According to GGA-PBEsol, a (110) slab of Ti3TaCoAl5 (P4mm, #99) (5.9 Å thick layer) has a γ_surf of 2.06 J m-2.
At the r²SCAN+rVV10 level, a neutral Te-site vacancy in MnTe2S6 (C2/m, #12) (pure-element reservoirs, 27-atom supercell) shows an energy of formation of 2.13 eV.
According to PET-OMAD-S (machine-learned potential), Pd5AuIn6 (P2/m, #10) (remark: doubtful) has a cell volume per atom of 17.5 Å3/atom.
According to HISS, a thin (11-20)-oriented layer of Rb2K2BeAs2 (thickness ≈ 8 Å, indices referred to the ordered cell, Fe substituted for the outermost Be) has a largest local magnetic moment (spin contribution) of 3.468 μB.